{"formula": "orthorhombic NiPdGe2", "sg": "No. 31", "case": "-4.5% biaxial strain in the (001) plane", "xc": "r²SCAN", "calculated band gap Eg [eV]": 0.0}
{"formula": "tetragonal InGaSeTe", "sg": "No. 99", "xc": "GGA-PBEsol", "remark": "doubtful: the k-mesh, or the interpolation on it, may be too coarse", "mean density of states in a window of roughly ±0.2 eV centred on EF [states/eV per atom]": 0.435}
{"formula": "Na2Nb4O11", "sg": "C2/m", "xc": "GGA-PBEsol", "remark": "doubtful", "mh* (harmonic average over directions) [m₀]": 3.361}
{"formula": "CoPdSi2", "sg": "P21", "case": "-1.2% uniaxial strain along [100]", "xc": "GGA-PBEsol", "volume per atom [Å³/atom]": 12}
{"formula": "trigonal NiPd", "sg": "No. 164", "case": "-1.5% uniaxial strain along [1-100]", "xc": "GGA-PBE", "total magnetic moment per atom [μ_B/atom]": 0.5}
{"formula": "cubic Fe4Co3Pt", "sg": "No. 229", "xc": "EAM (force field)", "remark": "without LO-TO splitting", "highest phonon wavenumber at q = 0 (without LO–TO splitting) [cm⁻¹]": 322}
{"formula": "trigonal InGaNSb", "sg": "No. 156", "case": "+2% biaxial strain in the (0001) plane", "xc": "GGA-PBE", "mean density of states in a window of roughly ±0.2 eV centred on EF [states/eV per atom]": 0.189, "mean in-plane stress (negative in compression) [GPa]": 2.291}
{"formula": "trigonal HfTiCN", "sg": "No. 156", "xc": "GGA-PBE", "lowest Γ-point phonon frequency excluding acoustic modes (imaginary reported as negative) [cm⁻¹]": 188.3}